Computed values

Task: estimate the PBE result for Be3CdS2Se2 in No. 160.
Answer: calculated band gap 1.16 eV

Task: estimate the PET-OMAD-S (machine-learned potential) result for ZnCdO2 in Cm (-2% biaxial strain in the (010) plane).
Answer: energy relative to the unstrained cell 4.201 meV/atom and mean in-plane stress, positive in tension -2.270 GPa

Q: What does PBE give for BN2Sc in No. 156?
A: The volume is 10.3 Å³ per atom.

Q: What does PBEsol give for La2Pd2Bi in P4/mbm?
A: The density of states within about 0.2 eV of the Fermi level is 0.673 states/eV per atom.

Q: What does LDA give for HfNb2CN2 in P3m1 (+1.5% biaxial strain in the (0001) plane)?
A: The lattice constant a is 3.177 Å, the lattice constant c is 7.540 Å, the density is 10.19 g/cm³, the mean distance to the nearest neighbour is 2.211 Å, the shortest distance from C to its first shell of neighbours is 2.217 Å and the longest distance from C to its first shell of neighbours is 2.249 Å.

Q: What does PBE give for Hf3TiO8 in I-42m (remark: without LO-TO splitting)?
A: The top optical phonon is 726 cm⁻¹.

Q: What does PBEsol give for HfO8SiSn2 in No. 35?
A: The energy of formation is -2.42 eV per atom.

Task: estimate the HSE06@PBE result for 8H-CSi.
Answer: calculated smallest direct gap 3.905 eV
In the lab, CSi (cubic, F-43m) shows a smallest direct gap of 6.0 eV (300 K).